Calculated properties

As measured, unstrained BN (h-BN, P63/mmc) has a band gap of 5.9 eV (approximate). Within PBE0, hexagonal boron nitride (uniaxial [1-100] strain of +1.5%) is found to have a theoretical electronic band gap of 5.45 eV. Within PET-OMat-S (machine-learned potential), SnPb2Ge3 in I-4m2 is found to have a B0 of 40 GPa. Within GGA-PBE, intermetallic PdCo in No. 164 (remark: not the ground state) is found to have a lattice constant a of 2.689 Å, a c lattice constant of 8.517 Å, a mass per unit volume of 10.30 g/cm3, an average distance from each atom to its closest neighbor of 2.527 Å, a smallest first-neighbour distance of palladium of 2.629 Å and a longest center-to-vertex distance in the Pd coordination polyhedron of 2.867 Å. PtPd2Co3Si3 (platinum palladium cobalt silicide) in No. 38 was studied in WC, where its near-Fermi-level density of states (DOS, window half-width ≈ 0.2 eV) equals 0.879 states/eV per atom, its spin polarisation in the vicinity of the Fermi level equals -41.04 % and its maximum site-projected spin moment equals 0.536 μB. PdSeS in No. 14 (uniaxial [001] strain of -1%) was studied in r2SCAN+rVV10, where its volume equals 20.4 Å^3/atom. Within PBE+D3(BJ), 2H-SnS2 in P-3m1 (+2% uniaxial strain along [1-100], other dimensions held) is found to have an energy relative to the unstrained structure of 3.294 meV atom⁻¹ and a uniaxial stress (+ tensile, − compressive) of 2.383 GPa. scandium aluminate in No. 8 (uniaxial [100] strain of -2.4%) was studied in DFT-LDA (remark: doubtful: the differences between the cells may be largely numerical noise or rounding), where its electron effective mass m* equals 1.63 m_e. Within PET-OMat-S (machine-learned potential), Ru2Co2Cu3Al7 in P4mm (at 9 GPa) is found to have a volume of 12.2 Å^3/atom.